First-principles data

Task: estimate the r2SCAN result for La2Rh3PdSn4 (space group P-4m2).
Answer: formation energy -0.81 eV per atom

Task: estimate the r2SCAN+U result for Sr7CaMnTi7O24 (space group R3m).
Answer: density 5.03 g/cm³

Q: What does r2SCAN give for Li2CaMg10 (space group Fmmm)?
A: The nearest neighbours (Li–Li) is 2.89 Å, the nearest neighbours (Mg–Mg) is 2.89 Å, the nearest neighbours (Li–Mg) is 2.94 Å and the nearest neighbours (Ca–Mg) is 3.64 Å.

Q: What does r2SCAN+rVV10 give for Gd(OH)2Br (space group P21/m)?
A: The mean spins with what they induce (Gd) is 7 μB.